Simulation summary

## an SnS-type monolayer of SnS, at -2% strain along the armchair axis with the other axis held, in a form with no polar shift, on the polar form's lattice
r2SCAN results
remark: not checked against measurements
energy relative to the polar phase: 166.47 meV per 4-atom cell

## monolayer GeS (SnS type), at +2% strain along the armchair axis with the other axis held, in a form with no polar shift, on the polar form's lattice
r2SCAN results
remark: not checked against measurements
energy relative to the polar phase: 1126.99 meV per 4-atom cell

## an SnS-type monolayer of GeSe, at -2% biaxial strain, in a form with the polar displacement turned along the zigzag axis, on the polar form's lattice
LDA results
remark: not checked against measurements
energy relative to the polar phase: 9.12 meV per 4-atom cell